Simulation summary

DD-RSH-CAM predicts that CaSnF6 [P312] (at 4 GPa) has a computed E_gap of 12.63 eV.
vdW-DF-C09 predicts that rock-salt YSb [Fm3̄m] has a computed E_gap of 0.00 eV.
TPSSh predicts that orthorhombic SO₂ [P2₁2₁2₁] (+3% shear strain between [001] and [010]) has a computed E_gap of 3.98 eV.
LDA predicts that tetragonal Zr₈Pt₂AgAu [I4/mmm] (-0.8% biaxial strain in the (100) plane) has a computed E_gap of 0.00 eV.
r2SCAN+SOC predicts that tetragonal SrRhGa [P4/nmm] has a computed E_gap of 0.00 eV.
HSE06 gives YInGe2O7 [C2] a computed E_gap of 4.78 eV.
r2SCAN+D4 predicts that POFCl2 [P21/c] (at 4 GPa) has a computed E_gap of 5.98 eV.
DD-RSH-CAM gives orthorhombic MgTiN₂ [Pmmn] a computed E_gap of 1.73 eV.